Simulation summary

With r²SCAN, we obtain for wurtzite GaN alloyed with Yb at 16.7% of the cation sites (zero pressure, one Ga₄₀Yb₈N₄₈ SQS, single-domain state) (remark: not checked against measurements) an elastic constant C11 of 296 GPa, an elastic constant C12 of 131 GPa, an elastic constant C13 of 112 GPa, an elastic constant C33 of 289 GPa and an elastic constant C44 of 80 GPa.

Calculations on wurtzite AlN alloyed with B at 2.08% of the cation sites (zero pressure, one Al₄₇BN₄₈ SQS, single-domain state) with r²SCAN+rVV10 (remark: not checked against measurements) yield an elastic constant C11 of 412 GPa, an elastic constant C12 of 141 GPa, an elastic constant C13 of 108 GPa, an elastic constant C33 of 388 GPa and an elastic constant C44 of 124 GPa.

Calculations on wurtzite GaN alloyed with La at 25% of the cation sites (zero pressure, one Ga₃₆La₁₂N₄₈ SQS, single-domain state) with HSE (remark: not checked against measurements) yield an elastic constant C11 of 226 GPa, an elastic constant C12 of 109 GPa, an elastic constant C13 of 99 GPa, an elastic constant C33 of 250 GPa and an elastic constant C44 of 58 GPa.

With LDA, we obtain for germanium-doped ZrO₂ in the polar Pca2_1 phase, Ge on 6.25% of cation sites (ε_biax = 0%, (001) film, one Zr₃₀Ge₂O₆₄ SQS, monodomain, axes: 1 long, 3 along P (P = 0 in fluorite)) (remark: not checked against measurements) an elastic constant C11 of 351 GPa, an elastic constant C22 of 382 GPa, an elastic constant C33 of 382 GPa, an elastic constant C23 of 137 GPa, an elastic constant C13 of 118 GPa and an elastic constant C12 of 142 GPa.

Calculations on polar orthorhombic (Pca21) HfO2 with N on 1.56% of the anion sites and F on 1.56% of the anion sites (stress-free, Hf32O62NF cell, single domain, axis 1 the long one and 3 along the polarization as counted from fluorite) with LDA (remark: not checked against measurements) yield an elastic constant C11 of 432 GPa, an elastic constant C22 of 418 GPa, an elastic constant C33 of 409 GPa, an elastic constant C23 of 142 GPa, an elastic constant C13 of 136 GPa and an elastic constant C12 of 172 GPa.

With r²SCAN+rVV10, we obtain for wurtzite AlN alloyed with La at 33.3% of the cation sites ((0001) film, 0% biaxial strain, one Al₃₂La₁₆N₄₈ SQS, single-domain) (remark: not checked against measurements) an elastic constant C11 of 201 GPa, an elastic constant C12 of 114 GPa, an elastic constant C13 of 102 GPa, an elastic constant C33 of 239 GPa and an elastic constant C44 of 43 GPa.

With r²SCAN, we obtain for polar orthorhombic (Pca21) ZrO2 with Sr on 6.25% of the cation sites and compensating vacancies on 3.12% of the O sites ((001) film at +2% biaxial strain, one quasi-random Zr30Sr2O62 cell, single domain, axis 1 the long one and 3 along the polarization as counted from fluorite) (remark: not checked against measurements) an elastic constant C11 of 193 GPa, an elastic constant C22 of 305 GPa, an elastic constant C33 of 311 GPa, an elastic constant C23 of 91 GPa, an elastic constant C13 of 60 GPa and an elastic constant C12 of 52 GPa.

With r²SCAN+rVV10, we obtain for Mg and Zr co-doped wurtzite AlN (8.33% and 8.33% of cation sites, respectively) ((0001) film, +2% biaxial strain, one Al₄₀Mg₄Zr₄N₄₈ SQS, single-domain) (remark: not checked against measurements) an elastic constant C11 of 325 GPa, an elastic constant C12 of 119 GPa, an elastic constant C13 of 113 GPa, an elastic constant C33 of 247 GPa and an elastic constant C44 of 117 GPa.